{"formula": "cubic Laves phase CeOs2", "xc": "phonons alone in PBEsol, at 300 K", "electron λ_mfp(300 K) [nm]": 3.5}